Q: What does r²SCAN molecular dynamics give for one impact of a neutral 50 eV Ar atom on bare (100) face of Si with tilted dimers in p(2×2) periodicity (incident at 75° from the normal, on a line that passes 0.90 Å from Si at the top and 1.96 Å from Si 0.7 Å below the top, slab at 0 K, depths below the host's highest atom, negative above it) (remark: one trajectory, not a mean)?
A: The potential energy gain after 0.8 fs is 0.00 eV, the potential energy gain after 5 fs is 0.07 eV, the potential energy gain after 9.2 fs is 0.26 eV, the potential energy gain after 13.4 fs is 0.52 eV, the potential energy gain after 17.6 fs is 0.63 eV and the potential energy gain after 21.8 fs is 0.48 eV.